K2NiF4-type Sr2MoO4 by rev-vdW-DF2 -> density of states within about 0.2 eV of the Fermi level 0.350 states/eV per atom
Li2H2SbCl [No. 6] by DFT-PBE -> formation energy -0.54 eV/atom